Compound	Symmetry	Theory	Bulk elastic modulus [GPa]
intermetallic Nb$_8$Ni$_3$Ru	C2/m	r2SCAN	196